Calculated properties

The complex formed by sulfur substituting for nitrogen and a vacant nitrogen site in w-AlN (charge +1, spin 1/2, about C1 symmetry, nucleus: N with 4 Al at 1.87 to 1.89 Å, 3.27 Å from the atom with the most spin, mean of 2 alike) was studied in r²SCAN on HSE06 geometries, where its ¹⁴N quadrupole coupling constant e²qQ/h equals -0.17 MHz and its N↑ − N↓ in the atom's Voronoi cell equals 0.047 electrons.